Calculated properties

clean (0001) surface of β-Si<sub>3</sub>N<sub>4</sub>, C atom (bonded to O and Co, and to N of the surface; one of 2 alike) of intact adsorbed CoCp(CO)2, coverage 0.67 per nm²
functional: r²SCAN ΔSCF on r²SCAN+rVV10 geometries
remark: its lab check passed, but had no case like this; the surface is metastable, as it has a lower form; less sure, as electrons probably drifted into a level that the hole pulls down
binding energy E<sub>b</sub> of the carbon 1s level with respect to the vacuum level of the surface without adsorbates (calibrated to one measured line): 292.73 eV

non-crystalline SiOₓ of composition x = 1.5 (Si<sub>44</sub>O<sub>66</sub> cell), one Ar atom, at one cell's lowest site, centred 3.26 Å from the nearest atom of the undisturbed glass, closest contact Ar to O 3.27 Å, at rest
functional: r²SCAN+rVV10
remark: the glass is a bond-switching model
harmonic wavenumber ν̃ of the highest-frequency guest mode in a rigid glass matrix: 70 1/cm
2nd highest harmonic frequency of the guest (host atoms fixed): 50 1/cm
3rd highest harmonic frequency of the guest (host atoms fixed): 40 1/cm

amorphous In-Ga-Zn-O (In:Ga:Zn = 2:3:1), O atom (bonded to 2 Ga and 1 Zn; to 3 Ga without the defect; 2.80 Å from the defect) at an O vacancy (charge 0; the missing O was bonded to 1 In, 1 Ga and 1 Zn; nearest metals In at 1.8 Å, Ga at 2.0 Å, Zn at 2.2 Å, In at 3.3 Å and In at 3.5 Å)
functional: LAK on r²SCAN geometries
remark: such values missed their lab check; a learned potential made the glass; includes a lasting rearrangement of the glass
¹⁷O quadrupole coupling constant (C_Q): 6.19 MHz

amorphous Ga-Zn oxide (Ga:Zn = 1:1), O atom (bonded to 2 Ga and 1 Zn; 4.00 Å from the defect) at interstitial H (charge -1; as a hydroxyl; nearest metals Zn at 2.4 Å, Ga at 2.4 Å, Zn at 2.4 Å, Zn at 2.6 Å and Ga at 3.2 Å)
functional: r2SCAN
remark: not checked against measurements; a learned potential made the glass; metals trap two of the electrons; includes a lasting rearrangement of the glass; without the cell's charged background, about 0.2 eV higher per unit of positive charge; with the core hole its sign may differ
O 1s XPS binding energy shift (initial-state approximation) referenced to the mean of all O sites in the defect-free film: -0.54 eV
initial-state O 1s core-level shift (CLS) from the same atom's binding energy in the pristine structure: -0.65 eV

HF<sub>2</sub>⁻-induced splitting of the Si–N bond of the water-solvated silicon nitride cluster Si(NH<sub>2</sub>)<sub>2</sub>(OH)-NHSiH<sub>3</sub>, no further explicit waters, etchant at 1 mol/L, associative path
functional: ωB97M-V/SMD//B3LYP-D4
remark: this method missed its lab check; with so few waters the separated reactants lie too high, so the etchant seems too reactive
electronic energy of the product complex relative to the isolated reactants: -92.5 kJ mol⁻¹

amorphous SiO2 with 2.1 OSiMe3 and 2.1 OH per nm², F atom (bonded to Hf; one of 4 alike) of intact adsorbed HfF4, coverage 0.69 per nm²
functional: r²SCAN ΔSCF on r²SCAN+rVV10 geometries
remark: not checked against measurements; one small patch, and a learned potential made the glass; the surface is metastable, as it has a lower form
E<sub>B</sub>(F 1s) − E<sub>B</sub>(F 1s, F bonded to Hf in HfF<sub>4</sub> gas): -3.01 eV
initial-state contribution to the F 1s core-level shift relative to F bonded to Hf in gas-phase HfF<sub>4</sub>: -1.87 eV
electronic relaxation part of the fluorine 1s XPS shift, referenced to F attached to Hf in HfF<sub>4</sub> vapour: -1.14 eV

clean, dimerized Si<sub>0.5</sub>Ge<sub>0.5</sub>(100) with p(2x2) dimer buckling, C atom (in CH3; bonded to 3 H, and to Ge of the surface) of reacted InMe3 (split into CH3In (on Ge and Si), CH3 (on Ge) and CH3 (on Si)), coverage 0.82 per nm²
functional: r²SCAN on r²SCAN+rVV10 geometries
remark: one random arrangement of the alloy; other products may be lower
Bader effective charge of carbon in the ground state: -0.44 e
final-state partial charge on C from Bader analysis, including the charge of the core hole: -1.20 e
ΔN<sub>Bader</sub> of the adsorbate (core-hole state minus ground state, overestimates charge transfer): 0.41

Nb [Im-3m], Cl trapped at a vacancy, vacancies in equilibrium, under 1 bar each of HCl and H2, if no compound forms
functional: r²SCAN+rVV10 on rescaled r²SCAN geometries
remark: not checked against measurements
common logarithm of the equilibrium Cl-to-host atom ratio in solid solution at 100 °C: -27.5
common logarithm of the equilibrium Cl-to-host atom ratio in solid solution at 400 °C: -17.0
common logarithm of the equilibrium Cl-to-host atom ratio in solid solution at 800 °C: -12.0

germanium (100)-(2×1) with a single chlorine on each dimer atom, etch step (*Ge)2(*GeCl)GeCl + F(g) → (*Ge)2GeClF + *GeCl• (F• breaking the Ge-Ge dimer bond), 1.28 nm² cell
functional: r²SCAN+rVV10
remark: this method missed its lab check on barriers; a barrierless path may exist; a lower path may exist; any barrier to the etchant's arrival is left out; its electronic state is in doubt; semilocal DFT tends to lower or remove radicals' barriers; the saddle covers only a later part of the step
E<sub>a</sub> from the initial state of the path: 0.20 eV
energy of the transition state relative to the isolated reactants: -2.76 eV

gaseous NbI5, name: niobium pentaiodide
functional: binary-encounter-Bethe (BEB) theory on G0W0 levels//ωB97X-D3(BJ)
remark: not checked against measurements
Maxwellian-averaged ionization rate coefficient at an electron temperature of 2 eV: 2.3e-15 m³/s
Maxwellian-averaged ionization rate coefficient at an electron temperature of 3 eV: 1.5e-14 m³/s
Maxwellian-averaged ionization rate coefficient at an electron temperature of 5 eV: 7.9e-14 m³/s
Maxwellian-averaged ionization rate coefficient at an electron temperature of 10 eV: 3.2e-13 m³/s

amorphous Ga2O3, Ga atom (bonded to 4 O; 3.38 Å from the defect) at an O vacancy (charge 0; the missing O was bonded to 3 Ga; nearest metals Ga at 1.5 Å, Ga at 1.6 Å, Ga at 2.1 Å, Ga at 3.2 Å and Ga at 3.4 Å)
functional: r2SCAN
remark: not checked against measurements; a learned potential made the glass; with the core hole its sign may differ
Ga 1s XPS binding energy shift (initial-state approximation) referenced to the mean of all Ga sites in the defect-free film: 0.40 eV
initial-state Ga 1s core-level shift (CLS) from the same atom's binding energy in the pristine structure: 0.23 eV

amorphous Ga-Zn-O with Ga:Zn = 2:1, O atom (bonded to 3 Ga; 1.65 Å from the defect) at interstitial H (charge -1; as a hydroxyl; nearest metals Ga at 2.2 Å, Ga at 2.2 Å, Zn at 2.4 Å, Ga at 2.9 Å and Ga at 3.1 Å)
functional: LAK on r²SCAN geometries
remark: such values missed their lab check; a learned potential made the glass; metals trap two of the electrons
¹⁷O quadrupole coupling constant (C_Q): 4.10 MHz

amorphous In-Ga-Zn-O (In:Ga:Zn = 3:2:1), O atom (bonded to 3 In; 2.99 Å from the defect) at an O vacancy (charge +2; the missing O was bonded to 4 In; nearest metals In at 2.3 Å, In at 2.4 Å, In at 2.6 Å, In at 2.7 Å and Ga at 3.3 Å)
functional: r2SCAN
remark: not checked against measurements; a learned potential made the glass; the structure isn't a minimum in HSE06; without the cell's charged background, about 0.2 eV higher per unit of positive charge; with the core hole its sign may differ
O 1s XPS binding energy shift (initial-state approximation) referenced to the mean of all O sites in the defect-free film: -0.12 eV
initial-state O 1s core-level shift (CLS) from the same atom's binding energy in the pristine structure: 0.20 eV

amorphous In-Ga-O with In:Ga = 1:5, O atom (neighbours Ga at 1.86 Å (which has 4 O), Ga at 1.93 Å (5 O), In at 2.06 Å (5 O); 3.76 Å from the defect) at an O vacancy (charge 0; the missing O was bonded to 3 Ga; nearest metals Ga at 1.5 Å, Ga at 1.6 Å, Ga at 2.3 Å, In at 3.5 Å and Ga at 3.7 Å)
functional: r2SCAN
remark: not checked against measurements; a learned potential made the glass; with the core hole its sign may differ
O 1s XPS binding energy shift (initial-state approximation) referenced to the mean of all O sites in the defect-free film: -0.22 eV
initial-state O 1s core-level shift (CLS) from the same atom's binding energy in the pristine structure: -0.59 eV

ZnO (zinc(II) oxide), Al<sub>Zn</sub>–Cu<sub>Zn</sub>, charge +1, spin 1/2, about Cs symmetry, nucleus: Cu with 4 O at 1.92 to 2.18 Å, part of the defect and with the most spin
functional: r²SCAN on HSE06 geometries
remark: transition-metal guests' couplings missed their lab check; much of the isotropic part may be the PAW potential's error; the orbital term is left out, and may be large
Fermi contact contribution to the ⁶³Cu hyperfine coupling: -219 MHz

amorphous In-Ga-O with In:Ga = 2:1, In atom (bonded to 5 O and 1 H; to 6 O without the defect; 2.21 Å from the defect) at an O vacancy holding two H (charge 0; as two H on metals; the missing O was bonded to 4 In; nearest metals In at 2.2 Å, In at 2.2 Å, In at 2.3 Å, In at 2.4 Å and Ga at 3.7 Å)
functional: r2SCAN
remark: not checked against measurements; a learned potential made the glass; with the core hole its sign may differ
In 1s XPS binding energy shift (initial-state approximation) referenced to the mean of all In sites in the defect-free film: 0.53 eV
initial-state In 1s core-level shift (CLS) from the same atom's binding energy in the pristine structure: 0.46 eV

Ta<sub>3</sub>N<sub>5</sub> (tritantalum pentanitride) [Cmcm], Pt<sub>Ta</sub> center, on the 8f site with 6 N neighbours at a mean 2.09 Å
functional: HSE06
remark: a further charge may be stable
max. stable charge state q: 3 e

O vacancy near the interface of the (001) face of monoclinic ZrO<sub>2</sub> on amorphous SiO<sub>2</sub>, 3.5 Å into the monoclinic ZrO2 from interface 2, at a site bonded to 3 Zr
functional: HSE06
remark: one site in one model; this method missed its lab check
isotropic hyperfine coupling constant A<sub>iso</sub> of the 91Zr nucleus with the most spin density, charge state +1: -126.1 MHz

SiH<sub>2</sub>N(C(CH<sub>3</sub>)(NCH<sub>3</sub>))(CH<sub>3</sub>) on the Ni/Si-terminated NiSi(010) surface (axis convention b < a < c)
functional: optB88-vdW//rev-vdW-DF2
remark: the same calculation in rev-vdW-DF2 missed its lab check
ΔE<sub>f</sub> [CH<sub>4</sub>(g)/NH<sub>3</sub>(g)/SiH<sub>4</sub>(g)/H<sub>2</sub>(g) reference]: 1.74 eV

Al(Me-amd)I2 on NiAl(110) terminated by both Al and Ni, Me-amd: N,N'-dimethylacetamidinate
functional: rev-vdW-DF2
remark: this method missed its lab check on binding energies; some starts fell apart, so it may be short-lived
ΔG<sub>ads</sub> (harmonic approximation, 200 °C, 10 Pa): -0.11 eV
ΔG<sub>ads</sub> (harmonic approximation, 300 °C, 10 Pa): 0.23 eV

pristine Co(0001), ordered monolayer of the phosphonic acid C12H24F3O3P (R-PO(OH)2 → RPO3H* + ½ H2, R = 12,12,12-trifluorododecyl)
functional: BEEF-vdW on rev-vdW-DF2 geometries
remark: not checked against measurements; a small difference, which magnifies errors
ΔE per added molecule (3.17 → 3.81 molecules/nm², ΔE < 0 favorable): -1.6 eV
ΔE per added molecule (3.81 → 4.76 molecules/nm², ΔE < 0 favorable): -2.2 eV

wurtzite-type ZnO containing 2.08 at.% substitutional selenium on an anion basis, stress-free, Zn48O47Se cell, uniform polarization reversal through the layered hexagonal structure
functional: r²SCAN+rVV10
average volume per cation in the transition-state structure: 22.82 Å^3
axial ratio c/a at the transition state: 1.313
theoretical E<sub>gap</sub> (at the transition state): 1.1 eV

anatase (titania), Fe<sub>Ti</sub> center, net spin 3 μB at charge +1 and 4 μB at charge 0
functional: HISS
remark: the same atoms are lower as another defect; such barriers missed their lab check, and real ones can be far lower
activation barrier for capture of an electron at charge +1, Marcus model: 1.26 eV

thermal ALD of RuAl on Al/Ru-terminated RuAl(110) from Ru(acac)2(CO)2, then Al(CH3CH(CH2)CH3)3, doses: 10 Pa for 2 s then 100 Pa for 10 s, with 5 s purges, acac: acetylacetonate
functional: a mean-field microkinetic model on rev-vdW-DF2 (worse than guessing on published processes)
remark: this model missed its lab check; the model has no sink for the precursor's carbon, so any that stays limits growth; no growth of RuAl, with solid Al2O3 favoured; that may be false, as this functional puts deposition too far uphill
net areal density of Al atoms added per cycle at 100 °C: 0.00 atoms/nm²
net areal density of Ru atoms added per cycle at 100 °C: 0.00 atoms/nm²